Ti3TaNb6 [P4mm]
functional: DFT-PBE
modulus of rigidity (G): 17 GPa
Young's modulus E: 48 GPa

Mn3SiO8 [P2]
functional: r²SCAN+U
modulus of rigidity (G): 163.7 GPa
Young's modulus E: 404 GPa

Li-Lu-Tl compound LiLuTl [P6_3/mmc]
functional: DFT (r2SCAN)
modulus of rigidity (G): 40.9 GPa
Young's modulus E: 98 GPa

YBeSi [I-4m2]
functional: DFT (r2SCAN)
modulus of rigidity (G): 84 GPa
Young's modulus E: 196 GPa

TlLaThS4 (thallium lanthanum thorium sulfide) [I2_12_12_1]
functional: r²SCAN+rVV10
modulus of rigidity (G): 28.7 GPa
Young's modulus E: 76.2 GPa

C2F [P-3m1]
functional: r²SCAN+rVV10
modulus of rigidity (G): 90 GPa
Young's modulus E: 219 GPa

La3TlC (lanthanum thallium carbide) [Pm-3m]
functional: DFT (r2SCAN)
modulus of rigidity (G): 39 GPa
Young's modulus E: 96 GPa

chalcopyrite CdGeAs2 [I-42d]
functional: r²SCAN+rVV10
modulus of rigidity (G): 31 GPa
Young's modulus E: 80 GPa
experiment: shear modulus = 28 GPa, Young's modulus = 74 GPa

Ti-Ag compound Ti4Ag [I4/mmm], spin-paired calculation
functional: DFT (r2SCAN)
modulus of rigidity (G): 42 GPa
Young's modulus E: 112 GPa

SmReB2 [Pnma]
functional: DFT (r2SCAN)
modulus of rigidity (G): 130.4 GPa
Young's modulus E: 323 GPa

LaPdGa2 [Cmcm]
functional: DFT (r2SCAN)
modulus of rigidity (G): 22 GPa
Young's modulus E: 59 GPa

CaMgF4 (calcium magnesium fluoride) [C2/c]
functional: DFT (r2SCAN)
modulus of rigidity (G): 43 GPa
Young's modulus E: 111 GPa

MgCa2BaSi2O8 [P-3]
functional: DFT (r2SCAN)
modulus of rigidity (G): 66 GPa
Young's modulus E: 166 GPa

BaSr2Ti2O7 (barium strontium titanium oxide) [I4/mmm]
functional: DFT (r2SCAN)
modulus of rigidity (G): 90 GPa
Young's modulus E: 226 GPa

Pd2Sb [P-62m]
functional: DFT (r2SCAN)
modulus of rigidity (G): 24 GPa
Young's modulus E: 69 GPa

Ti7In2B10 (titanium indium boride) [P-6m2]
functional: DFT-PBE
modulus of rigidity (G): 156 GPa
Young's modulus E: 364 GPa